chromium dinitride (CrN2) in P6_3/mmc, no. 194, magnesium at an interstitial site (Mg_i)
functional: r²SCAN
volume change on inserting one Mg atom: 22.9 Å³
net spin moment change of the simulation cell after inserting one magnesium atom: 3.71 Bohr magnetons